DFT results

Q: What does optB88-vdW give for molybdenum(IV) selenide (C2/m, no. 12)?
A: The theoretical Eg is 0.00 eV.
In the lab, MoSe2 (2H, P63/mmc) shows a band gap of 1.1 eV (bulk, indirect).

Task: estimate the rev-vdW-DF2 result for SnC₆Si (Amm2, no. 38) (uniaxial [010] strain of +2%, laterally clamped).
Answer: 193 nm refractive index 1.228 and imaginary refractive index (193 nm) 1.065

Task: estimate the MACE-MPA-0 (machine-learned potential) result for Gd₃Pb₇ (Cmmm, no. 65).
Answer: atomic volume 29.5 A^3/atom

Task: estimate the rSCAN result for FeSnNi6 (P4/mmm).
Answer: net magnetic moment μ 0.70 μB per atom